First-principles data

amorphous InGaZnO4 with 6.9 OH groups/nm², surface Zn atom (bonded to 4 O; 2.6 Å below the adsorbate-free surface's top heavy atom) beside the adsorbed product of the step O-ZrCl3* + H2O → O-ZrCl2(OH)* + HCl (earlier: ZrCl4 binds at O-H and loses Cl as HCl), coverage 0.86 × 10¹⁴ cm⁻²; r²SCAN+rVV10 (remark: one small patch, and a learned potential made the glass; the surface is metastable, as it has a lower form; the product may have lower forms); distance from Zn to its nearest bonded O neighbour 1.87 angstrom; maximum Zn–O bond length 2.02 angstrom